Calculated properties

adsorbate-free Ru(0001), band of the Al-C stretch of CH3 bonded to Al (one mode per cell) at the reacting site after the step AlMe2(OiPr) → AlMe(OiPr)* + Me*, 1.0 nm² cell by PBEsol (remark: such values missed their lab check in r2SCAN+rVV10; the product may have lower forms) → ν̃_harm 631 1/cm
gas-phase dissociative electron attachment e⁻ + As(NEt2)2(OH) → As(NEt2)2 + OH⁻ by PBE0-D3(BJ)//ωB97X-D3(BJ) (remark: not checked against measurements) → thermodynamic energy threshold E<sub>thr</sub> at 0 K 1.90 eV
gaseous AlCl2(Me-amd), name: dichloro(N,N'-dimethylacetamidinato)aluminium by G0W0@ωB97X-D3(BJ)//ωB97X-D3(BJ) (remark: not checked against measurements) → binding energy of the occupied level numbered 2 from the HOMO, degenerate sets counted once 10.9 eV, binding energy of the occupied level numbered 3 from the HOMO, degenerate sets counted once 11.2 eV, binding energy of the occupied level numbered 4 from the HOMO, degenerate sets counted once 11.3 eV, binding energy of the occupied level numbered 5 from the HOMO, degenerate sets counted once 11.3 eV, binding energy of the occupied level numbered 6 from the HOMO, degenerate sets counted once 12.1 eV, binding energy of the occupied level numbered 7 from the HOMO, degenerate sets counted once 12.2 eV
substitutional fluorine impurity (F_O) in amorphous In-Ga-Zn-O of composition In:Ga:Zn = 2:1:2, at an O site originally bonded to Ga at 1.82 Å, Ga at 1.85 Å, Zn at 1.98 Å by HISS (remark: a learned potential made the glass; not checked against measurements; one site in one model) → Fermi level, counted upwards from the conduction band minimum, at which the ion takes two electrons and parts into a neutral O vacancy and a distant ion (charge +1) 0.53 eV
substitutional Mo on W sites at the (103)[010] symmetric tilt grain boundary of C11b-WSi<sub>2</sub>, one solute atom per 1.00 nm² by RPBE (remark: not checked against measurements) → lowest segregation energy, referenced to a substitutional site in bulk WSi<sub>2</sub> (negative values favour segregation) -0.03 eV
dissociation of adsorbed Co(CH<sub>2</sub>CHCH<sub>2</sub>)(CO)<sub>3</sub> into adsorbed Co(CH<sub>2</sub>CHCH)(CO)<sub>3</sub> and H on CH<sub>3</sub>-precovered Co/Si-terminated CoSi(100) (5.1 CH<sub>3</sub>/nm²), 1.56 nm² cell by optB88-vdW//rev-vdW-DF2 (remark: the same calculation in rev-vdW-DF2 missed its lab check on clean surfaces' barriers) → activation barrier relative to the adsorbed reactant 0.60 eV, E<sub>a</sub>,app (from the gas-phase reactant) -0.79 eV, change in apparent activation energy relative to the clean surface, both measured from the gas phase 0.61 eV
a shorted capacitor of polar (Pca21) ZrO2 (001) between W(110) electrodes, 8 cation planes thick, bcc W strained to fit the film, abrupt single-domain model, polarization counted from cubic fluorite, with 1/2 H added for each outermost cation at its top interface, polarized toward the top interface by LDA on r2SCAN+rVV10 geometries (remark: not checked against measurements) → internal electric field along the film normal (positive along the polarization) 0.8 MV/cm
hydroxylated α-Al2O3(0001), with 15.3 bridging OH per nm², C atom (bonded to H, 2 C and Mg; one of 2 alike) of intact adsorbed Mg(EtCp)2, coverage 0.73 per nm² by r2SCAN on r2SCAN+rVV10 geometries (remark: partly dissociated, with a bond stretched by over 18%) → Q<sub>Bader</sub> of C (ground state) -0.34 e, Bader charge of C with the core hole (hole charge included) -1.35 e, Bader electrons gained by the adsorbate upon core-hole creation (overestimates the charge transfer) 0.11